DFT results

Crystal; Case; Functional; Remark; Result
InGaZnO4 in the amorphous phase; "In atom (bonded to 6 O; 2.81 Å from the defect) at an O vacancy holding two H (charge +2; as one H on metal and a hydroxyl; the missing O was bonded to 1 In, 1 Ga and 1 Zn; nearest metals Ga at 1.8 Å, In at 2.4 Å, Zn at 2.5 Å, Zn at 3.0 Å and Ga at 3.6 Å)"; r2SCAN; "such values missed their lab check, which had only other elements; a learned potential made the glass"; "nuclear quadrupole interaction constant C_Q(¹¹⁵In) -134 MHz; η_Q 0.82"
the gas-phase dissociation Co(OMe)2 → Co(OMe) + OCH3; -; CCSD(T)//ωB97X-D3(BJ); "not checked against measurements; a ground state's spin is unsure"; ΔE_diss(0 K) 4.15 eV
amorphous indium gallium oxide with an atomic In:Ga ratio of 1:1; "O atom (bonded to 2 In and 2 Ga; 2.91 Å from the defect) at interstitial H (charge -1; as a hydroxyl; nearest metals Ga at 2.4 Å, Ga at 2.4 Å, Ga at 2.6 Å, In at 2.9 Å and In at 3.1 Å)"; LAK on r²SCAN geometries; "such values missed their lab check; a learned potential made the glass; it may ionize in a larger cell; metals trap two of the electrons, and in HSE06 such forms are almost never as stable as charge +1; includes a lasting rearrangement of the glass"; ¹⁷O quadrupolar coupling constant C_Q 2.71 MHz
NH-for-S substitution in a free-standing octahedral (1T) HfS2 monolayer; -; dielectric-dependent range-separated hybrid r²SCAN; "the defect holds the carrier little better than the perfect sheet does; such values missed their lab check"; "(0/+2) CTL above the VBM 0.03 eV; (0/+2) CTL below the CBM 3.03 eV; (+2/0) charge transition level relative to the vacuum level -7.47 eV"
vacancy of Li at the 180° domain wall on (11-20) in R3c LiNbO3; wall of Y type, charge -1, defect at (0.25, 0.25, 0.25) in the non-polar parent phase's rhombohedral cell, coverage of one defect per 82 Å² of wall; r²SCAN+rVV10; "not checked against measurements; uncorrected for its images' field, which can attract the wall"; "ΔE‡ of the domain-wall step through the defect, easier direction 0.112 eV; E_b (wall step through the defect, harder direction) 0.163 eV; maximum cumulative energy rise as the domain wall passes the defect, easier direction 0.319 eV; overall DW propagation barrier across the defect site (harder direction) 0.320 eV"
the gas-phase dissociative electron attachment e⁻ + AlH(NH2)2 → AlH(NH2)⁻ + NH2; -; B2GP-PLYP-D3(BJ)//ωB97X-D3(BJ); not checked against measurements; 0 K thermochemical limit for the reaction 3.72 eV
H–Si(100)(2×1) with one Si–H bond per dimer atom; "O atom (in C4H10AlO; bonded to C and Al) of the adsorbed product of the step Si-H* + AlMe2(OiPr) → Si-AlMe(OiPr)* + CH4, coverage 0.85 × 10¹⁴ cm⁻²"; HSE06 ΔSCF on r²SCAN+rVV10 geometries; "its lab check passed, but had no case like this; the product may have lower forms"; O 1s core ionization energy (relative to the vacuum level of the surface with no adsorbate, calibrated using one experimental peak) 535.71 eV
a-Al2O3 (7.2 OH/nm²); "C atom (in C2H6In; bonded to 3 H and In; one of 2 alike) of reacted InMe3 (split into C2H6In (on O) and CH3 (on Al)), coverage 0.90 × 10¹⁴ cm⁻²"; PBEsol ΔSCF on r²SCAN+rVV10 geometries; "its lab check passed, but had no case like this; one small patch, and a learned potential made the glass; the surface is metastable, as it has a lower form; other products may be lower"; C 1s core ionization energy (relative to the vacuum level of the surface with no adsorbate, calibrated using one experimental peak) 288.60 eV